[PET-OMat-S (machine-learned potential)] MgHg2Sn2Se5 (space group R3m, No. 160): volume = 25.2 Å³ per atom
[rev-vdW-DF2] TaNb4 (space group I4/mmm, No. 139): volume = 17.9 Å³ per atom